First-principles data

According to r2SCAN+rVV10, a surface Al atom (bonded to 5 O, and to O of the adsorbate; 0.1 Å below the adsorbate-free surface's top heavy atom; one of 2 alike) beside intact adsorbed acetic acid on clean α-Al$_{2}$O$_{3}$(1$\bar{1}$02) slab (θ = 0.82 nm⁻²) (remark: at best metastable, as a reacted form is lower) has a minimum Al–O bond length of 1.80 angstrom, a max. Al-O bond distance of 2.12 angstrom and a length of the Al-O bond to the adsorbed species of 1.85 angstrom.